- alpha-alumina [No. 167], Ca_Al–C_Al center, charge +1, spin 1/2, about C1 symmetry, nucleus: Al with 6 O at 1.80 to 2.00 Å, 1.8 Å from the atom with the most spin: HSE06 (remark: a lower, rearranged state exists; the isotropic part lacks core polarization) ²⁷Al principal hyperfine constant Aii (smallest in magnitude) -16.2 MHz, principal ²⁷Al hyperfine coupling of second-largest magnitude -20.3 MHz, largest-magnitude principal component of A(²⁷Al) -20.7 MHz